- Tl4HgBr6 (Im-3m): r2SCAN+rVV10 density 6.23 g/cm³, energy above competing phases 95 meV/atom, cohesive energy 2.50 eV/atom
- RbAlCl4 (I41/a): time-dependent LDA main peak of electron energy loss by TDDFT 21.6 eV
- MgAgAl (Amm2, No. 38): r²SCAN formation energy -0.13 eV per atom
- NaVWO₆ (P1, No. 1): DFT-LDA density 5.70 g/cm³